{"compound": "AuCu I", "system": "Ge substituting for Au (GeAu), dopant: Ge, 12.5%", "method": "GGA-PBEsol", "density of states within about 0.4 eV of the Fermi level [states/eV per atom]": 0.317}
{"compound": "Al7Cd6GaPt2Sr4", "space_group": "I-42m", "method": "MS1", "remark": "doubtful", "density of states within about 0.4 eV of the Fermi level [states/eV per atom]": 0.424}
{"compound": "Ni2S4V", "space_group": "Imma", "system": "Fe substituting for Ni (Fe(Ni)) (4-fold site), 1-in-8 replacement", "method": "r2SCAN meta-GGA", "remark": "doubtful", "density of states within about 0.4 eV of the Fermi level [states/eV per atom]": 0.493, "spin polarisation near the Fermi level [%]": 19.07, "net spin moment of the cell [μB]": 7.602, "largest spin moment on one atom [μB]": 2.051}
{"compound": "Mo2NbO8V", "space_group": "Cmmm", "system": "neutral O vacancy (Vac(O)) (next to 1 Mo, 1 Nb and 1 V), supercell size: 24 atoms", "method": "GGA-PBEsol", "remark": "not the ground state", "density of states within about 0.4 eV of the Fermi level [states/eV per atom]": 0.450, "spin polarisation near the Fermi level [%]": 1.91, "net spin moment of the cell [μB]": 3.418, "largest spin moment on one atom [μB]": 1.149}
{"compound": "Nb2O8TaV", "space_group": "Imm2", "method": "GGA-PBEsol", "remark": "not the ground state", "density of states within about 0.4 eV of the Fermi level [states/eV per atom]": 0.480, "spin polarisation near the Fermi level [%]": 21.63, "largest spin moment on one atom [μB]": 1.614}
{"compound": "Sc5SiTe5", "space_group": "C2/m", "method": "rev-vdW-DF2", "density of states within about 0.4 eV of the Fermi level [states/eV per atom]": 0.313}
{"compound": "Co4Ni3Pd8Pt", "space_group": "R3m", "method": "GGA-PBEsol", "density of states within about 0.4 eV of the Fermi level [states/eV per atom]": 1.213, "spin polarisation near the Fermi level [%]": -48.35, "largest spin moment on one atom [μB]": 1.919}
{"compound": "Fe3Sc", "space_group": "R-3m", "system": "neutral Sc vacancy (VSc) (16-fold site), supercell size: 36 atoms", "method": "GGA-PBEsol", "density of states within about 0.4 eV of the Fermi level [states/eV per atom]": 1.030, "spin polarisation near the Fermi level [%]": -5.91, "net spin moment of the cell [μB]": 40.23, "largest spin moment on one atom [μB]": 1.865}
{"compound": "TaPd", "space_group": "P4/nmm", "system": "Cd substituting for Ta, 1 in 16", "method": "HSE06 hybrid DFT", "density of states within about 0.4 eV of the Fermi level [states/eV per atom]": 0.361}
{"compound": "Zr5AlSn3", "space_group": "P63/mcm", "system": "B substituting for Al, 1 in 4", "method": "r2SCAN+SOC", "density of states within about 0.4 eV of the Fermi level [states/eV per atom]": 0.623}
{"compound": "AgBiCu4", "space_group": "F-43m", "method": "optB88-vdW", "remark": "doubtful", "density of states within about 0.4 eV of the Fermi level [states/eV per atom]": 0.238}
{"compound": "rock-salt InAs", "space_group": "Fm-3m", "system": "Si substituting for In, 25% Si", "method": "HSE06 hybrid DFT", "density of states within about 0.4 eV of the Fermi level [states/eV per atom]": 0.300}
{"compound": "B4Rh3Sc", "space_group": "P63/m", "system": "neutral Sc vacancy (VSc), supercell size: 32 atoms", "method": "HSE06 hybrid DFT", "density of states within about 0.4 eV of the Fermi level [states/eV per atom]": 0.204}
{"compound": "MoNiRu2", "space_group": "P4/mmm", "method": "GAM", "density of states within about 0.4 eV of the Fermi level [states/eV per atom]": 0.912}
{"compound": "AgZn2MnS4", "space_group": "I-42m", "system": "In substituting for Zn, 1 in 8", "method": "r2SCAN meta-GGA", "density of states within about 0.4 eV of the Fermi level [states/eV per atom]": 0.272, "spin polarisation near the Fermi level [%]": 95.17, "net spin moment of the cell [μB]": 17, "largest spin moment on one atom [μB]": 4.068}
{"compound": "ScNi3Ga2", "space_group": "P63/mmc", "method": "r2SCAN+rVV10", "density of states within about 0.4 eV of the Fermi level [states/eV per atom]": 0.461}